Calculated properties

HSE06 run on magnesium orthogermanate(001) slab (Fddd), 8.1 Å film finished: average nearest-neighbor distance = 1.828 Å, film thickness (nucleus to nucleus) = 6.868 Å, shortest interatomic distance d_min = 1.744 Å
r2SCAN+D3(BJ) run on Y2OBr2 (C2/m), sheet, 2 layers finished: average nearest-neighbor distance = 2.487 Å, vertical distance between the top and bottom atoms = 16.62 Å, mean interlayer spacing ⟨d⟩ = 9.864 Å
PBEsol run on TaCo2Ni, (100) film, about 9 Å thick, with Ru for the outermost Co finished: average nearest-neighbor distance = 2.504 Å, vertical distance between the top and bottom atoms = 7.385 Å, distance from a substituent to the closest unsubstituted atom of the slab = 2.524 Å
PBEsol run on IrRhCoCu(112̄0) slab (P3m1), 4.0 Å film finished: average nearest-neighbor distance = 2.400 Å, film thickness (nucleus to nucleus) = 2.462 Å, shortest interatomic distance d_min = 2.181 Å